tetragonal CsNiICl₂ (P4/mmm) was studied in r2SCAN+U+rVV10, where its E_form equals -1.23 eV per atom. ReO3-type aluminum trifluoride was studied in r2SCAN+rVV10, where its E_form equals -3.89 eV per atom. Measurements on AlF3 (R-3c) find a formation enthalpy of -1510 kJ/mol (298 K). Within PBE, orthorhombic potassium trifluoroberyllate (KBeF₃) (P2₁2₁2₁) is found to have an E_form of -3.14 eV per atom. Within PBE, trigonal TmCuP₂Se₆ (P31c) is found to have an E_form of -0.54 eV per atom.